DFT results

## Cu2ZnSnS4 (Ama2), +2.4% uniaxial strain along [100]
PBEsol results
calculated band gap: 0.0 eV

## Au8 Ni3 (C2/m)
SevenNet-0 (machine-learned potential) results
formation energy from the elements: 0.1 eV/atom

## ordered PbGe$_{0.25}$Si$_{1.75}$ (P3m1), 4 GPa
LDA results
remark: doubtful: the cell's symmetry or starting geometry may have kept it from a lower structure
N(E) within ~0.4 eV of E$_{F}$: 0.427 states/eV per atom

## Al5 Ir1 Ni3 Ru1 (P4mm), biaxial ε$_{∥}$ = +2%, (001) plane
r²SCAN results
N(E) within ~0.2 eV of E$_{F}$: 0.346 states/eV per atom
half-trace of the in-plane stress tensor (compression negative): 4.285 GPa

## ordered Mg$_{0.5}$Zn$_{0.5}$O (Cm), biaxial ε$_{∥}$ = +0.8%, (001) plane
PBEsol+D3 results
hole effective mass (harmonic mean over directions): 0.874 m₀

## ordered Ba$_{0.25}$Sr$_{0.75}$O (Pm$\bar{3}$m)
LC-ωPBE results
calculated band gap: 9.3 eV

## C$_{14}$H$_{10}$P$_{4}$ (P$\bar{1}$)
TASK results
calculated E$_{g}$^dir: 2.683 eV

## rhombohedral elemental sulfur (R$\bar{3}$), 1.5 GPa
r2SCAN+D3(BJ) results
remark: doubtful
CBM effective mass: 0.79 m₀

## Ca1 Cu1 Mg5 Zn1 (C2/c)
PBEsol results
N(E) within ~0.4 eV of E$_{F}$: 0.463 states/eV per atom
relative energy vs. Imm2 ordering: 1.809 meV per atom

## Ba1 Hf1 N2 (P4/nmm)
PBEsol results
Hill shear modulus: 43.06 GPa
isotropic Young's modulus in the Voigt–Reuss–Hill (VRH) scheme: 114.8 GPa
c$_{11}$: 176.2 GPa
c$_{12}$: 128.0 GPa
c$_{13}$: 78.34 GPa

## ordered La$_{2}$GeS$_{0.5}$Se$_{0.5}$ (Imma), Imma ordering, 46% unlike pairs
r2SCAN+SOC results
remark: doubtful: it includes the strain energy of another functional's geometry
relative energy vs. P2/m ordering: 0.032 meV per atom

## Ru2CoSn (F-43m)
MS1 results
net magnetization: 1.0 μB/atom

## C1 Mo1 N1 Ti1 (R3m), with the lattice vectors of TiZrCN
PBEsol results
N(E) within ~0.2 eV of E$_{F}$: 0.439 states/eV per atom
mean magnitude of the group velocity on the Fermi surface: 4.504 10⁵ m/s

## Sn2SeTe (Pmn21)
HSE06 results
calculated band gap: 0.8 eV

## In4BAs3Sb2 (Cm)
r²SCAN results
cell volume per atom: 27 Å3/atom

## InAl4N2P3 (R3m), +2% biaxial strain in the (0001) plane
B1WC results
calculated E$_{g}$^dir: 0.774 eV

## H6 Mg2 Ru1 (Fm$\bar{3}$m), uniaxially strained by +2% along [111]
WC results
remark: doubtful
hole effective mass (harmonic mean over directions): 8.122 m₀

## Bi1 K2 O6 Ru1 (Fm$\bar{3}$m), with the lattice vectors of K$_{2}$NbRuO$_{6}$
HSE06 results
calculated band gap: 0.0 eV

## Cu2 Rh5 (Immm)
HSE06 results
remark: doubtful: it includes the strain energy of another functional's geometry
formation energy from the elements: 0.1 eV/atom

## Ti$_{2}$O (dititanium monoxide) (P4$_{2}$/mnm), with the lattice vectors of Zr$_{2}$O
HSE06 results
calculated band gap: 0.0 eV

## Rh1 Sn1 Te1 (P2$_{1}$/c), biaxial ε$_{∥}$ = -1.5%, (010) plane
MACE-MPA-0 (machine-learned potential) results
cell volume per atom: 23 Å3/atom

## C1 Ge2 Si11 (Imm2), with the lattice vectors of Sn$_{2}$Si$_{11}$C
v2-sregTM results
N(E) within ~0.4 eV of E$_{F}$: 0.052 states/eV per atom

## N (elemental nitrogen) (P6$_{3}$/mmc), biaxial ε$_{∥}$ = +2%, (0001) plane
HSE06+D3 results
remark: doubtful: two programs disagree under rev-vdW-DF2
hole effective mass (harmonic mean over directions): 3.294 m₀

## SmAuO2 (R-3m)
MACE-MPA-0 (machine-learned potential) results
formation energy from the elements: -2.3 eV/atom

## MgZrF$_{6}$ (magnesium fluorozirconate) (P4/mmm)
HSE06 results
unit cell dimension a: 4.069 Å
unit-cell parameter c: 8.129 Å
density: 2.832 g cm⁻³
average nearest-neighbour interatomic distance: 1.988 Å
shortest Mg–neighbor distance in the first coordination shell: 2.034 Å

## Nb1 S3 Se1 Sn1 (Pm)
rev-vdW-DF2 results
N(E) within ~0.2 eV of E$_{F}$: 0.408 states/eV per atom

## B2 PdCu (Pm$\bar{3}$m)
mBEEF results
remark: doubtful: the average over energy may be far from the value at the Fermi level itself, and can even change the other way
N(E) within ~0.2 eV of E$_{F}$: 0.963 states/eV per atom

## B20 RuGe, uniaxially strained by -0.75% along [001]
HSE06 results
remark: doubtful
energy at which optical absorption first reaches 10 per micrometre: 0.646 eV
R(589 nm): 49.98 %
n(589 nm): 4.797
optical constant k at λ = 589 nm: 2.181
n(193 nm): 2.720
optical constant k at λ = 193 nm: 2.683

## C$_{6}$H$_{4}$FNO$_{2}$ (P$\bar{1}$), 1.5 GPa
rVV10 results
hole effective mass (harmonic mean over directions): 3.503 m₀

## cubic BaFeO$_{3}$, uniaxially strained by -1.2% along [111]
HSE06 results
N(E) within ~0.2 eV of E$_{F}$: 0.074 states/eV per atom
near-E$_{F}$ spin polarization: 99.99 %
largest on-site spin moment: 3.741 Bohr magnetons

## As1 Ca2 Pd3 (R$\bar{3}$m)
r²SCAN results
formation energy from the elements: -0.8 eV/atom

## Mg1 O4 Ti2 (Cmcm)
r²SCAN results
remark: doubtful: the average over energy may be far from the value at the Fermi level itself, and can even change the other way
N(E) within ~0.4 eV of E$_{F}$: 0.427 states/eV per atom